Calculations on a surface Al atom (bonded to 3 N and F; 1.8 Å below the adsorbate-free surface's top heavy atom) beside intact adsorbed BCl3 on AlN(0001) with 0.75 F per top-layer Al atom (coverage 1.00 per nm²) with r2SCAN ΔSCF on r2SCAN+rVV10 geometries (remark: its lab check passed, but had no case like this; the slab has an unscreened polarization field; the slab's own field lowers the top's lines by roughly 0.55 eV against the substrate's; a bond of the surface opens) yield a ΔBE(Al 2p3/2) vs. the substrate peak of 0.91 eV and an initial-state contribution to the substrate-referenced aluminum 2p3/2 binding-energy shift of 0.63 eV.
With r2SCAN ΔSCF on r2SCAN+rVV10 geometries, we obtain for a surface Al atom (bonded to 5 O; 2.4 Å below the adsorbate-free surface's top heavy atom) beside intact adsorbed ZrCl4 on pristine surface of amorphous Al2O3 (coverage 0.90 per nm²) (remark: its lab check passed, but had no case like this; one small patch, and a learned potential made the glass; at best metastable, as a reacted form is lower) a ΔBE(Al 2p3/2) vs. the substrate peak of 0.28 eV, an initial-state contribution to the substrate-referenced aluminum 2p3/2 binding-energy shift of 0.19 eV and a ΔBE_final(Al 2p3/2) vs. substrate peak of 0.09 eV.